First-principles data

When Ti2CoPt9 [P4/mmm] is calculated with r2SCAN, the total DOS at the Fermi energy calculated with SOC is 0.59 per eV per atom and the cohesive energy per atom with spin-orbit coupling (SOC) is 5.68 eV per atom.
We ran r2SCAN on La2Ce3AcN6 [C2/m] and found that its total DOS at the Fermi energy calculated with SOC is 0.59 per eV per atom.
We ran r2SCAN on Nb2SnB [P6_3/mmc] and found that its total DOS at the Fermi energy calculated with SOC is 0.52 per eV per atom.
We ran r2SCAN on LaRh2Sn2 [I4/mmm] and found that its total DOS at the Fermi energy calculated with SOC is 0.61 per eV per atom.
We ran r2SCAN on Hf [R-3m] and found that its total DOS at the Fermi energy calculated with SOC is 0.87 per eV per atom and its cohesive energy per atom with spin-orbit coupling (SOC) is 5.99 eV per atom. Experimentally, Hf (P63/mmc) has a cohesive energy of 619 kJ/mol (0 K).
When V2WMo2 [R-3m] is calculated with r2SCAN, the total DOS at the Fermi energy calculated with SOC is 0.53 per eV per atom.
We ran r2SCAN on PtZn3 [Pmmn] and found that its total DOS at the Fermi energy calculated with SOC is 0.26 per eV per atom and its cohesive energy per atom with spin-orbit coupling (SOC) is 2.80 eV per atom.
When VMnIr6 [P-6m2] is calculated with r2SCAN, the total DOS at the Fermi energy calculated with SOC is 0.65 per eV per atom and the cohesive energy per atom with spin-orbit coupling (SOC) is 6.15 eV per atom.